Computed values

cubic intermetallic RhAg in No. 221
functional: r²SCAN
E$_f$: 0.44 eV per atom

cubic intermetallic YTiInGa in No. 216
functional: MACE-MPA-0 (machine-learned potential)
remark: not the ground state
E$_f$: -0.26 eV per atom

monoclinic vanadium tantalum niobium carbide V$_2$TaNbC$_4$ in No. 10
functional: r²SCAN
E$_f$: -0.62 eV per atom

hexagonal intermetallic IrRu$_3$ in No. 194
functional: RPA@r²SCAN
E$_f$: -0.08 eV per atom

hexagonal zirconium arsenide ZrAs in No. 186
functional: LDA
E$_f$: -0.36 eV per atom

TiZr4 in I4/m
functional: HSE
E$_f$: 0.12 eV per atom

trigonal Nb$_2$Si$_3$C$_5$ in No. 156
functional: HSE
E$_f$: 0.04 eV per atom

tetragonal intermetallic NbMoAl$_6$ in No. 123
functional: MACE-MPA-0 (machine-learned potential)
E$_f$: -0.38 eV per atom

KCu3O2 in P2
functional: N12
E$_f$: -0.57 eV per atom

tetragonal hafnium tantalum nitride HfTa$_2$N in No. 129
functional: HSE
remark: doubtful: it includes the strain energy of another functional's geometry
E$_f$: -0.87 eV per atom

GaAl2N3 in Immm
functional: GGA-PBEsol
E$_f$: -0.98 eV per atom

orthorhombic intermetallic Ir$_6$Cd$_3$Al$_2$Ga in No. 65
functional: LDA
remark: doubtful: it includes the strain energy of another functional's geometry
E$_f$: -0.30 eV per atom